Simulation summary

| crystal | case | method | remark | initial-state O 1s binding-energy shift (relative to its element's mean in the defect-free film) [eV] | initial-state O 1s binding-energy shift (relative to the same atom without the defect) [eV] |
|---|---|---|---|---|---|
| amorphous indium-gallium oxide (1:2 In:Ga) | O atom (of a hydroxyl; neighbours Ga at 1.90 Å (which has 4 O), Ga at 1.94 Å (4 O); H at 0.979 Å; 0.98 Å from the defect) at interstitial H (charge +1; as a hydroxyl; nearest metals Ga at 2.4 Å, Ga at 2.4 Å, Ga at 3.0 Å, Ga at 3.1 Å and In at 3.4 Å) | r2SCAN meta-GGA | not checked against measurements; a learned potential made the glass; without the cell's charged background, about 0.2 eV higher per unit of positive charge; with the core hole its sign may differ | 1.65 | 2.47 |